DFT results

With HSE12+SOC, we obtain for orthorhombic Bi₂SrBa₃O [Immm, no. 71] a mean electron effective mass of 0.18 m_e.
Calculations on triclinic ordered Al₀.₅Ga₁.₅Se₃ [P1, no. 1] with rSCAN yield a mean electron effective mass of 0.21 m_e.
With LDA, we obtain for monoclinic GaLi₃P₂O₈ [C2/m, no. 12] a mean electron effective mass of 0.64 m_e.
Calculations on trigonal ZnHg₂Cd₃S₆ [P3m1, no. 156] with r2SCAN+SOC yield a mean electron effective mass of 0.11 m_e.
With PBEsol, we obtain for hexagonal AgScO₂ [P6₃/mmc, no. 194] (+0.5% (0001) biaxial strain) a mean electron effective mass of 0.59 m_e.
Calculations on rhombohedral Mg₄BeS₃Te₂ [R3m, no. 160] with r2SCAN+D3(BJ) yield a mean electron effective mass of 0.28 m_e.
Calculations on tetragonal ordered Cd₀.₂₅Zn₀.₇₅O [P4̄m2, no. 115] with TASK yield a mean electron effective mass of 0.22 m_e.
Calculations on TaSe2H [R3m] with r2SCAN+D3(BJ) yield a mean electron effective mass of 0.57 m_e.
Calculations on monoclinic BiCaS₂Cl [C2/m, no. 12] with r2SCAN+D4 yield a mean electron effective mass of 0.41 m_e.
Calculations on orthorhombic Hg₂MgSe₂Te [Imm2, no. 44] with r2SCAN yield a mean electron effective mass of 0.05 m_e.
With GLLB-SC, we obtain for trigonal Sn₂HfC₃ [P3m1, no. 156] a mean electron effective mass of 0.61 m_e.
With HSE06, we obtain for monoclinic GaHg₂CuTe₂S₂ [C2, no. 5] a mean electron effective mass of 0.08 m_e.